We ran HSE06 hybrid DFT on cubic Na₃Sb [Fm-3m] and found that its calculated lowest direct bandgap is 1.088 eV. As measured, Na3Sb (α, P63/mmc) has a band gap of 1.1 eV.

When rock-salt ZrS [Fm-3m] is calculated with rev-vdW-DF2 (remark: without LO-TO splitting), the highest phonon wavenumber at q = 0 (without LO–TO splitting) is 253 1/cm.